Relaxed structures from a DFT study of these cases:
- the C-H pair (interstitial C and interstitial H) in Ru (P63/mmc); 96-site supercell
- interstitial C in Ru (P63/mmc); 96-site supercell
- interstitial H in Ru (P63/mmc); 96-site supercell

They can include metastable forms, forms that only their symmetry keeps from distorting, and reference structures, such as a clean host or a free molecule. Many lattices were held, and may come from another functional. Learned potentials proposed many of the starting structures, and made any amorphous part.

A supercell with interstitial C and interstitial H (1 C, 1 H and 96 Ru atoms), relaxed in r2SCAN:
98
Lattice="10.8325 0 0 -5.4162 9.3812 0 0 0 12.8055" pbc="T T T"
Ru 5.317 1.506 1.048
Ru 8.223 1.506 1.048
Ru 6.77 4.023 1.048
Ru -0.004 1.559 1.068
Ru 2.712 1.559 1.068
Ru -1.317 3.93 1.052
Ru 1.354 3.905 1.066
Ru 4.026 3.93 1.052
Ru -2.714 6.253 1.068
Ru -0.003 6.256 1.066
Ru 2.712 6.256 1.066
Ru 5.422 6.253 1.068
Ru -4.062 8.599 1.065
Ru -1.356 8.606 1.068
Ru 1.354 8.557 1.052
Ru 4.064 8.606 1.068
C 6.77 2.345 2.169
Ru 6.77 0.671 3.246
Ru 1.354 0.785 3.202
Ru 4.03 0.763 3.221
Ru 9.511 0.763 3.221
Ru -0.004 3.132 3.203
Ru 2.712 3.132 3.203
Ru 5.32 3.183 3.246
Ru 8.221 3.183 3.246
Ru -1.352 5.466 3.203
Ru 1.354 5.472 3.203
Ru 4.06 5.466 3.203
Ru 6.77 5.51 3.221
Ru -2.705 7.816 3.202
Ru 0.006 7.818 3.203
Ru 2.702 7.818 3.203
Ru 5.413 7.816 3.202
Ru 0.005 1.562 5.341
Ru 2.703 1.562 5.341
Ru 1.354 3.907 5.338
Ru -2.707 6.259 5.341
Ru -0.002 6.255 5.338
Ru 2.71 6.255 5.338
Ru 5.415 6.259 5.341
Ru -4.062 8.599 5.331
Ru -1.358 8.596 5.341
Ru 4.066 8.596 5.341
Ru 5.408 1.559 5.355
Ru 8.132 1.559 5.355
Ru -1.339 3.917 5.367
Ru 4.048 3.917 5.367
Ru 6.77 3.918 5.355
Ru 1.354 8.583 5.367
Ru 1.354 0.78 7.47
Ru 4.058 0.779 7.47
Ru 6.77 0.778 7.471
Ru 9.483 0.779 7.47
Ru 0.005 3.127 7.473
Ru 2.703 3.127 7.473
Ru 5.413 3.129 7.471
Ru 8.127 3.129 7.471
Ru -1.352 5.477 7.473
Ru 1.354 5.472 7.469
Ru 4.06 5.477 7.473
Ru 6.77 5.478 7.47
Ru -2.71 7.819 7.47
Ru -0.003 7.814 7.473
Ru 2.711 7.814 7.473
Ru 5.418 7.819 7.47
Ru 0.004 1.563 9.6
Ru 2.704 1.563 9.6
Ru 5.41 1.56 9.597
Ru 8.131 1.56 9.597
Ru -1.345 3.914 9.592
Ru 1.354 3.91 9.604
Ru 4.053 3.914 9.592
Ru 6.77 3.917 9.597
Ru -2.707 6.258 9.6
Ru 0.001 6.254 9.604
Ru 2.707 6.254 9.604
Ru 5.415 6.258 9.6
Ru -4.062 8.599 9.606
Ru -1.357 8.596 9.6
Ru 1.354 8.589 9.592
Ru 4.065 8.596 9.6
Ru 6.77 0.733 11.7
Ru 1.354 0.785 11.737
Ru 4.042 0.77 11.711
Ru 9.499 0.77 11.711
Ru 0.004 3.13 11.732
Ru 2.704 3.13 11.732
Ru 5.374 3.152 11.7
Ru 8.167 3.152 11.7
Ru -1.35 5.475 11.732
Ru 1.354 5.472 11.743
Ru 4.058 5.475 11.732
Ru 6.77 5.496 11.711
Ru -2.706 7.816 11.737
Ru 0 7.813 11.732
Ru 2.708 7.813 11.732
Ru 5.414 7.816 11.737
H 6.77 2.345 12.585

A supercell with interstitial C and interstitial H (1 C, 1 H and 96 Ru atoms), relaxed in r2SCAN:
98
Lattice="10.8325 0 0 -5.4162 9.3812 0 0 0 12.8055" pbc="T T T"
Ru 5.328 1.549 1.004
Ru 8.219 1.517 1.023
Ru -1.325 3.927 1.048
Ru 4.033 3.925 1.046
Ru 6.769 4.01 1.024
Ru 1.382 8.549 1.026
Ru -1.383 8.594 1.04
Ru -0.006 1.558 1.067
Ru 2.706 1.564 1.061
Ru 1.354 3.905 1.067
Ru -0.003 6.248 1.064
Ru 5.422 6.25 1.067
Ru -2.715 6.252 1.066
Ru 2.712 6.256 1.067
Ru -4.062 8.598 1.063
Ru 4.06 8.606 1.067
C 6.775 2.353 2.134
H -0.013 9.358 2.134
Ru 1.354 0.786 3.201
Ru 4.004 0.78 3.242
Ru 9.507 0.764 3.223
Ru -0.007 3.13 3.202
Ru 2.715 3.128 3.202
Ru 5.329 3.186 3.245
Ru 8.213 3.176 3.244
Ru -1.352 5.465 3.202
Ru 1.353 5.472 3.206
Ru 4.06 5.464 3.202
Ru 6.771 5.507 3.221
Ru -2.712 7.812 3.205
Ru 0.01 7.79 3.229
Ru 2.709 7.816 3.208
Ru 5.413 7.816 3.201
Ru 6.802 0.698 3.264
Ru 0.004 1.562 5.341
Ru 2.7 1.564 5.347
Ru 1.354 3.906 5.338
Ru -2.707 6.259 5.342
Ru -0.002 6.252 5.345
Ru 2.711 6.254 5.34
Ru 5.414 6.259 5.341
Ru -4.064 8.599 5.331
Ru -1.36 8.594 5.346
Ru 4.066 8.595 5.343
Ru 5.409 1.565 5.36
Ru 8.135 1.562 5.362
Ru -1.341 3.918 5.367
Ru 4.049 3.917 5.367
Ru 6.771 3.92 5.354
Ru 1.358 8.581 5.375
Ru 1.353 0.779 7.469
Ru 4.058 0.781 7.471
Ru 6.772 0.781 7.473
Ru 9.482 0.779 7.472
Ru 0.003 3.127 7.472
Ru 2.704 3.127 7.473
Ru 5.415 3.13 7.472
Ru 8.127 3.13 7.472
Ru -1.352 5.475 7.474
Ru 1.354 5.471 7.469
Ru 4.061 5.475 7.475
Ru 6.77 5.477 7.471
Ru -2.71 7.819 7.469
Ru -0.002 7.814 7.476
Ru 2.711 7.813 7.475
Ru 5.417 7.818 7.47
Ru 0.003 1.563 9.599
Ru 2.703 1.563 9.599
Ru 5.415 1.564 9.601
Ru 8.127 1.564 9.602
Ru -1.35 3.911 9.603
Ru 1.354 3.91 9.604
Ru 4.058 3.911 9.602
Ru 6.771 3.912 9.602
Ru -2.706 6.257 9.6
Ru 0.002 6.253 9.605
Ru 2.707 6.252 9.605
Ru 5.414 6.257 9.602
Ru -4.063 8.599 9.605
Ru -1.357 8.596 9.598
Ru 1.355 8.595 9.603
Ru 4.064 8.596 9.601
Ru 1.352 0.784 11.734
Ru 4.044 0.776 11.699
Ru 6.775 0.777 11.714
Ru 9.492 0.774 11.707
Ru 0.005 3.128 11.733
Ru 2.702 3.128 11.731
Ru 5.409 3.135 11.712
Ru 8.134 3.133 11.72
Ru -1.35 5.476 11.732
Ru 1.354 5.471 11.743
Ru 4.059 5.475 11.733
Ru 6.771 5.488 11.707
Ru -2.709 7.815 11.729
Ru -0.002 7.81 11.728
Ru 2.713 7.811 11.727
Ru 5.414 7.816 11.737

A supercell with interstitial C and interstitial H (1 C, 1 H and 96 Ru atoms), relaxed in r2SCAN:
98
Lattice="10.8325 0 0 -5.4162 9.3812 0 0 0 12.8055" pbc="T T T"
Ru 5.327 1.512 1.02
Ru 8.215 1.514 1.021
Ru -1.325 3.926 1.047
Ru 4.031 3.927 1.045
Ru 6.772 4.015 1.023
Ru 1.358 8.561 1.041
Ru -0.007 1.558 1.066
Ru 2.711 1.561 1.061
Ru 1.354 3.905 1.067
Ru -2.716 6.25 1.065
Ru -0.004 6.252 1.063
Ru 2.712 6.254 1.066
Ru 5.423 6.251 1.067
Ru -4.064 8.598 1.062
Ru -1.359 8.605 1.061
Ru 4.064 8.607 1.066
C 6.765 2.353 2.125
Ru 6.807 0.691 3.22
Ru 1.355 0.786 3.2
Ru 4.001 0.779 3.2
Ru 9.508 0.765 3.222
Ru -0.007 3.13 3.202
Ru 2.715 3.129 3.201
Ru 5.328 3.188 3.236
Ru 8.211 3.173 3.242
Ru -1.353 5.464 3.202
Ru 1.353 5.472 3.204
Ru 4.06 5.464 3.203
Ru 6.771 5.506 3.223
Ru -2.713 7.811 3.196
Ru 0.01 7.793 3.179
Ru 2.71 7.814 3.196
Ru 5.414 7.816 3.202
H 5.397 0 4.307
Ru 0.005 1.561 5.341
Ru 2.696 1.567 5.346
Ru 1.355 3.907 5.337
Ru -0.002 6.247 5.342
Ru -2.707 6.261 5.341
Ru 2.711 6.256 5.339
Ru 5.415 6.259 5.341
Ru -4.061 8.599 5.331
Ru 4.065 8.594 5.342
Ru 5.412 1.595 5.377
Ru 8.141 1.563 5.359
Ru -1.342 3.917 5.366
Ru 4.05 3.916 5.367
Ru 6.769 3.916 5.354
Ru -1.387 8.577 5.364
Ru 1.382 8.568 5.386
Ru 1.353 0.781 7.471
Ru 4.054 0.783 7.477
Ru 6.775 0.783 7.478
Ru 9.484 0.781 7.472
Ru 0.003 3.128 7.473
Ru 2.703 3.129 7.475
Ru 5.415 3.133 7.478
Ru 8.127 3.129 7.473
Ru -1.352 5.475 7.475
Ru 1.354 5.472 7.469
Ru 4.06 5.476 7.474
Ru 6.771 5.476 7.47
Ru -2.714 7.817 7.477
Ru -0.001 7.81 7.479
Ru 2.713 7.813 7.48
Ru 5.418 7.82 7.47
Ru 0.003 1.565 9.601
Ru 2.704 1.565 9.601
Ru 5.415 1.565 9.603
Ru 8.127 1.564 9.603
Ru -1.351 3.912 9.604
Ru 1.354 3.912 9.606
Ru 4.058 3.913 9.604
Ru 6.77 3.912 9.603
Ru -2.707 6.257 9.601
Ru 0.002 6.253 9.605
Ru 2.707 6.253 9.605
Ru 5.414 6.258 9.6
Ru -4.063 8.6 9.606
Ru -1.357 8.597 9.602
Ru 1.355 8.595 9.604
Ru 4.065 8.597 9.601
Ru 1.353 0.784 11.736
Ru 4.047 0.775 11.706
Ru 6.771 0.774 11.719
Ru 9.491 0.775 11.708
Ru 0.004 3.128 11.734
Ru 2.702 3.129 11.733
Ru 5.408 3.132 11.719
Ru 8.132 3.132 11.72
Ru -1.351 5.476 11.733
Ru 1.354 5.472 11.744
Ru 4.059 5.476 11.732
Ru 6.77 5.489 11.706
Ru -2.707 7.817 11.736
Ru -0.002 7.812 11.732
Ru 2.71 7.812 11.732
Ru 5.414 7.817 11.736

A supercell with interstitial C and interstitial H (1 C, 1 H and 96 Ru atoms), relaxed in r2SCAN:
98
Lattice="10.8325 0 0 -5.4162 9.3812 0 0 0 12.8055" pbc="T T T"
H -5.413 9.379 0.005
Ru 5.331 1.511 1.025
Ru 8.204 1.518 1.03
Ru -1.322 3.926 1.047
Ru 4.031 3.927 1.046
Ru 6.774 4.009 1.025
Ru 1.355 8.563 1.047
Ru -0.008 1.593 1.09
Ru 2.722 1.563 1.07
Ru 1.353 3.905 1.068
Ru 5.424 6.242 1.07
Ru -2.716 6.253 1.067
Ru -0.003 6.256 1.068
Ru 2.711 6.257 1.068
Ru -4.033 8.583 1.086
Ru -1.357 8.607 1.067
Ru 4.033 8.591 1.09
C 6.769 2.346 2.142
Ru 6.769 0.678 3.244
Ru 1.359 0.788 3.207
Ru 4.034 0.765 3.222
Ru 9.505 0.767 3.228
Ru -0.006 3.136 3.208
Ru 2.716 3.132 3.203
Ru 5.327 3.179 3.242
Ru 8.214 3.18 3.244
Ru -1.353 5.464 3.202
Ru 1.355 5.472 3.205
Ru 4.062 5.463 3.203
Ru 6.771 5.505 3.222
Ru -2.701 7.814 3.208
Ru 0.007 7.821 3.202
Ru 2.697 7.818 3.208
Ru 5.413 7.81 3.207
Ru 0.006 1.563 5.342
Ru 2.705 1.563 5.341
Ru 1.355 3.907 5.339
Ru -2.706 6.258 5.341
Ru -0.002 6.255 5.337
Ru 2.711 6.254 5.339
Ru 5.415 6.258 5.341
Ru -4.061 8.599 5.331
Ru -1.356 8.595 5.341
Ru 4.065 8.595 5.342
Ru 5.409 1.559 5.355
Ru 8.131 1.56 5.354
Ru -1.34 3.917 5.367
Ru 4.05 3.916 5.367
Ru 6.771 3.917 5.355
Ru 1.354 8.583 5.367
Ru 1.355 0.781 7.468
Ru 4.059 0.78 7.47
Ru 6.769 0.78 7.471
Ru 9.481 0.78 7.47
Ru 0.004 3.128 7.474
Ru 2.705 3.128 7.474
Ru 5.414 3.128 7.472
Ru 8.126 3.129 7.471
Ru -1.352 5.476 7.473
Ru 1.354 5.473 7.468
Ru 4.06 5.475 7.474
Ru 6.771 5.476 7.47
Ru -2.709 7.818 7.469
Ru -0.002 7.814 7.473
Ru 2.709 7.814 7.474
Ru 5.418 7.817 7.468
Ru 0.003 1.569 9.594
Ru 2.707 1.566 9.595
Ru 5.414 1.562 9.602
Ru 8.122 1.565 9.595
Ru -1.351 3.913 9.602
Ru 1.354 3.912 9.604
Ru 4.058 3.911 9.603
Ru 6.77 3.911 9.602
Ru -2.706 6.257 9.599
Ru 0.001 6.254 9.605
Ru 2.705 6.253 9.604
Ru 5.414 6.254 9.595
Ru -4.058 8.597 9.599
Ru -1.355 8.596 9.599
Ru 1.352 8.595 9.602
Ru 4.059 8.594 9.594
Ru 1.381 0.801 11.713
Ru 4.047 0.775 11.707
Ru 6.771 0.774 11.718
Ru 9.463 0.791 11.684
Ru 0.004 3.137 11.728
Ru 2.703 3.127 11.733
Ru 5.409 3.131 11.72
Ru 8.131 3.13 11.718
Ru -1.352 5.476 11.734
Ru 1.355 5.472 11.744
Ru 4.06 5.477 11.733
Ru 6.769 5.489 11.707
Ru -2.699 7.812 11.731
Ru -0.002 7.814 11.734
Ru 2.702 7.809 11.728
Ru 5.413 7.785 11.713

A supercell with interstitial C and interstitial H (1 C, 1 H and 96 Ru atoms), relaxed in r2SCAN:
98
Lattice="10.8325 0 0 -5.4162 9.3812 0 0 0 12.8055" pbc="T T T"
Ru 5.325 1.511 1.032
Ru 8.215 1.511 1.032
Ru 6.77 4.014 1.032
Ru -0.005 1.559 1.068
Ru 2.713 1.559 1.068
Ru -1.321 3.928 1.052
Ru 1.354 3.905 1.067
Ru 4.029 3.928 1.052
Ru -2.715 6.252 1.068
Ru -0.003 6.256 1.067
Ru 2.712 6.256 1.067
Ru 5.423 6.252 1.068
Ru -4.062 8.599 1.063
Ru -1.356 8.606 1.068
Ru 1.354 8.561 1.052
Ru 4.064 8.606 1.068
C 6.77 2.345 2.141
Ru 6.77 0.677 3.243
Ru 1.354 0.785 3.202
Ru 4.031 0.764 3.222
Ru 9.509 0.764 3.222
Ru -0.006 3.132 3.202
Ru 2.714 3.132 3.202
Ru 5.326 3.179 3.243
Ru 8.215 3.179 3.243
Ru -1.353 5.465 3.202
Ru 1.354 5.472 3.204
Ru 4.061 5.465 3.202
Ru 6.77 5.508 3.222
Ru -2.705 7.816 3.202
Ru 0.007 7.82 3.202
Ru 2.701 7.82 3.202
Ru 5.414 7.816 3.202
Ru 0.005 1.562 5.341
Ru 2.703 1.562 5.341
Ru 1.354 3.906 5.337
Ru -2.707 6.26 5.341
Ru -0.002 6.255 5.337
Ru 2.71 6.255 5.337
Ru 5.415 6.26 5.341
Ru -4.062 8.599 5.331
Ru -1.358 8.595 5.341
Ru 4.066 8.595 5.341
Ru 5.408 1.559 5.353
Ru 8.132 1.559 5.353
Ru -1.34 3.917 5.366
Ru 4.048 3.917 5.366
Ru 6.77 3.918 5.353
Ru 1.354 8.583 5.366
Ru 1.354 0.781 7.469
Ru 4.055 0.778 7.465
Ru 6.77 0.775 7.466
Ru 9.485 0.778 7.465
Ru 0.005 3.128 7.472
Ru 2.703 3.128 7.472
Ru 5.41 3.131 7.466
Ru 8.131 3.131 7.466
Ru -1.351 5.476 7.472
Ru 1.354 5.472 7.468
Ru 4.059 5.476 7.472
Ru 6.77 5.48 7.465
Ru -2.709 7.818 7.469
Ru -0.002 7.813 7.472
Ru 2.71 7.813 7.472
Ru 5.417 7.818 7.469
Ru 5.387 1.546 9.581
Ru 8.154 1.546 9.581
Ru 0.002 1.562 9.6
Ru 2.706 1.562 9.6
Ru -1.343 3.915 9.598
Ru 1.354 3.91 9.605
Ru 4.051 3.915 9.598
Ru 6.77 3.943 9.581
Ru -2.708 6.257 9.6
Ru 0.001 6.254 9.605
Ru 2.707 6.254 9.605
Ru 5.416 6.257 9.6
Ru -4.062 8.599 9.605
Ru -1.356 8.598 9.6
Ru 1.354 8.587 9.598
Ru 4.064 8.598 9.6
H 6.77 2.345 10.69
Ru 6.77 0.738 11.742
Ru 1.354 0.785 11.736
Ru 4.041 0.77 11.713
Ru 9.499 0.77 11.713
Ru 0.004 3.129 11.733
Ru 2.704 3.129 11.733
Ru 5.379 3.149 11.742
Ru 8.162 3.149 11.742
Ru -1.35 5.475 11.733
Ru 1.354 5.472 11.744
Ru 4.058 5.475 11.733
Ru 6.77 5.496 11.713
Ru -2.705 7.816 11.736
Ru 0 7.813 11.733
Ru 2.708 7.813 11.733
Ru 5.413 7.816 11.736
